First-principles data

Compound; System; Theory; Remark; Elastic tensor component C44 [GPa]; Elastic tensor component C55 [GPa]; Elastic tensor component C66 [GPa]
polar o-HfO2 with 18.8% of the cations replaced by Tb and 4.69% of the O sites left vacant as compensation; no applied stress, random alloy modelled by one Hf26Tb6O61 SQS, single-domain, axis convention: 1 the longest axis, 3 parallel to P on the fluorite-referenced branch; r²SCAN+rVV10; "not checked against measurements; the polar phase is strongly distorted"; 77; 65; 82